Computed values

When the gas-phase ligand exchange MoO2Br2 + Al(C2H5)3 → MoO2(C2H5)Br + Al(C2H5)2Br is calculated with r2SCAN-D4//ωB97X-D3(BJ) (remark: not checked against measurements), the reaction enthalpy ΔH$_r$ (298 K) is -57.1 kJ mol⁻¹.
We ran PBE0-D3(BJ)//ωB97X-D3(BJ) on the gas-phase dissociative ionization e⁻ + GeMe3(OPh) → GeMe3⁺ + OPh + 2 e⁻ (remark: not checked against measurements) and found that its thermochemical reaction threshold ΔE(0 K) is 9.48 eV.
We ran r²SCAN on a Ga atom (neighbours O at 1.82, 1.84 and 1.87 Å; nearest metal Zn at 2.89 Å; 1.75 Å from the defect) with the most spin in its sphere at an O vacancy holding one H (charge 0; as H on metal; the missing O was bonded to 1 Ga and 2 Zn; nearest metals Ga at 1.7 Å, Zn at 1.8 Å, Zn at 1.8 Å, In at 3.1 Å and Zn at 3.5 Å) in low-density amorphous structure of InGaZnO$_4$ at 5.24 grams per cubic centimetre (remark: not checked against measurements; a learned potential made the glass; it may ionize in a larger cell; this method's Ga and In couplings were 30 to 70% too small in two measured radicals; the isotropic part lacks core polarization; this form is never the stable one in HSE06) and found that its isotropic component of the ⁶⁹Ga hyperfine coupling tensor is 1128 MHz, its ⁶⁹Ga hyperfine tensor principal component with the smallest absolute value is 1076 MHz, its ⁶⁹Ga hyperfine principal value (intermediate in magnitude) is 1077 MHz and its largest-magnitude ⁶⁹Ga A-tensor principal component is 1231 MHz.
When TiAs2-type HfSb$_2$ (r2SCAN-optimized geometry with lattice parameters c < a < b) is calculated with r2SCAN with spin–orbit coupling, the G/A (ballistic) across (001) is 0.0880 ×10¹⁵ S/m², the G/A (ballistic) across (100) is 0.0576 ×10¹⁵ S/m², the G/A (ballistic) across (010) is 0.0977 ×10¹⁵ S/m², the G/A (ballistic) across (110) is 0.0721 ×10¹⁵ S/m², the G/A (ballistic) across (101) is 0.0859 ×10¹⁵ S/m² and the G/A (ballistic) across (011) is 0.0910 ×10¹⁵ S/m².
We ran r²SCAN on diffusion of the Ni self-interstitial along the (111) twin boundary in MnP-type NiSi (remark: not checked against measurements) and found that its defect formation energy at the boundary minus that of the same defect in bulk NiSi is -1.17 eV.
We ran ωB97M-V/SMD//B3LYP-D4 on Si-O bond breaking by HCl in the water-solvated Si(CH$_3$)$_3$-OSiH$_3$ cluster model of a low-permittivity organosilicate (3 additional explicit water molecules, 1 M preassociated etchant, direct pathway without adduct formation) (remark: this method missed its lab check) and found that its Gibbs free energy barrier at 25 °C (largest rise from the reactants or any preceding minimum) is 87.2 kJ mol⁻¹ and its log10 of the reaction rate per bond in 1/s from the Eyring equation at 25 °C with the preassociated etchant complex at 1 M is -2.5.
We ran ωB97M-V//ωB97X-D3(BJ) on LaI$_3$ → LaI$_2$ + I (gas phase) (remark: not checked against measurements) and found that its bond cleavage energy at 0 K is 3.90 eV.
We ran PBE0-D3(BJ)/SMD//B3LYP-D4 with 12 explicit outer waters on the formation of [VO$_2$(C$_3$H$_4$O$_4$)(H$_2$O)$_3$]⁺ from [VO$_2$(H$_2$O)$_4$]⁺ and C$_3$H$_4$O$_4$ in aqueous solution with release of H$_2$O (ligand, in any protonation state: malonate) (remark: not checked against measurements, and ωB97M-V/SMD's mean absolute error on binding constants is 1.8 log units) and found that its logarithmic equilibrium constant log K at 25 °C is -3.7.
When gaseous Hf(OMe)4(OH2) (name: aquatetramethoxohafnium) is calculated with PBE0-D3(BJ)//ωB97X-D3(BJ) (remark: not checked against measurements), the IE_v is 8.93 eV and the first adiabatic ionization energy is 8.25 eV.
When the short-circuited Al/PbZr$_{0.5}$Ti$_{0.5}$O$_3$/Al heterostructure (tetragonal P4mm film, all layers (001)-oriented) (17 cation planes thick, ending in PbO, ordered alloy, fcc Al strained to fit the film, abrupt single-domain model) is calculated with RPBE on r2SCAN+rVV10 geometries (remark: not checked against measurements; an electrode reconstructed), the out-of-plane electric field E$_{film}$ (negative if opposed to the polarization P) is -2.1 MV/cm.
We ran r2SCAN+rVV10 on the Sr$_5$Ti$_4$O$_{13}$ member of the Ruddlesden-Popper homologous series ((001) film at +2% biaxial strain, space group Cmc21) (remark: not checked against measurements) and found that its mean distance between strontium and its coordinating neighbours is 2.721 Å, its shortest Sr–X bond (X = any bonded atom) is 2.459 Å, its Sr effective coordination number is 10.3, its largest deviation of Sr from its ideal lattice site is 0.12 Å, its mean distance between titanium and its coordinating neighbours is 1.951 Å and its shortest Ti–X bond (X = any bonded atom) is 1.880 Å.
We ran HSE06-D3//r2SCAN+rVV10 on O$_2$ on the (001) face of fluorinated monoclinic HfO$_2$ with 7.6 bridging F/nm² (molecular adsorbate, areal density 0.95 nm⁻²) (remark: not checked against measurements; one of several forms of this termination; the surface is metastable, as it has a lower form) and found that its energy of adsorption, negative when adsorption is favorable is -0.17 eV.
We ran transition-state theory on r2SCAN+rVV10 (no better than guessing on published processes) on the initial uptake of MoCl5 after the inhibitor 3-hexyne (100 Pa; a full layer wherever it stays) on bare Pt(111) versus amorphous SiO2 with 4.1 OH per nm² (precursor at 10 Pa) (remark: this method missed its lab check on sticking probabilities; first steps on ideal surfaces, not a film's selectivity; one patch of a glass that a learned potential made; the limits are for a further step that takes 1 s or no time; the slab has a lower form; this approach missed its lab check on selectivity; uptake on Pt(111) is rough; uptake on SiO2 may be too low) and found that its lower bound on log10 of the ratio of uptake rates, Pt(111) to SiO$_2$, at 250 °C is -21.5, its lower bound on log10 of the ratio of uptake rates, Pt(111) to SiO$_2$, at 400 °C is -19.7, its lower bound on log10 of the ratio of uptake rates, Pt(111) to SiO$_2$, at 550 °C is -18.5, its orders of magnitude by which uptake on Pt(111) is faster than on SiO$_2$ at 250 °C, upper limit is 1.0, its orders of magnitude by which uptake on Pt(111) is faster than on SiO$_2$ at 400 °C, upper limit is -9.7 and its orders of magnitude by which uptake on Pt(111) is faster than on SiO$_2$ at 550 °C, upper limit is -8.1.
When the reaction SiCl3* → SiCl2* + Cl* on Si-terminated ZrSi2(021) (axes c < a < b) is calculated with optB88-vdW//rev-vdW-DF2 (remark: the same calculation in rev-vdW-DF2 missed its lab check; the barrier may be too low, as DFT didn't follow the whole path), the activation barrier relative to the adsorbed reactant is 0.37 eV.
We ran HSE06 on interstitial H near Si$_3$N$_4$-covered polar faces of GaN (0.0 Å into the amorphous Si3N4 from interface 2, the N face, (000-1), of GaN against Si3N4, bonded to 1 N at charge +1, bonded to 1 N at charge -1, Fermi level at the VBM of GaN, against H2 molecules) (remark: one site in one model; the defect moves or rebonds away from this site; not checked against measurements) and found that its E^f (q = +1) is -2.53 eV.
We ran RPBE + Boltzmann transport on 211 MAX phase Ti$_2$AlC (remark: the same calculation in r2SCAN missed its lab check) and found that its electron-phonon resistivity at 373 K along [100] is 12.5 micro-ohm cm, its electron-phonon resistivity at 373 K along [001] is 50.0 micro-ohm cm and its ρ$_{ph}$,avg at 373 K (average over directions) is 16.6 micro-ohm cm.